{"compound": "Al3Se2", "space_group": "R-3m, no. 166", "method": "MACE-MPA-0 (machine-learned potential)", "volume per atom [A^3/atom]": 19.9}
{"compound": "IrTa2", "space_group": "I4/mmm, no. 139", "method": "DFT-HSE06", "DOS near E_F (about ±0.2 eV) [states/eV per atom]": 0.762, "average band velocity magnitude at E_F [10⁵ m/s]": 4.543}